Cl2HgMn (C2/m) was studied in PBEsol+SOC, where its highest spin moment of any atom equals 4.371 Bohr magnetons and its magnitude of the largest atomic orbital magnetic moment equals 0.003 Bohr magnetons.

La2PtZn (Amm2) was studied in LDA, where its atomic volume equals 24 Å³ per atom.

ScRuNiIn (F-43m) was studied in LDA, where its atomic volume equals 15 Å³ per atom.

VPbO2 (R-3m) (+3% uniaxial strain along [1-100], other dimensions held) was studied in r2SCAN, where its magnetic moment per atom equals 0.5 μB/atom.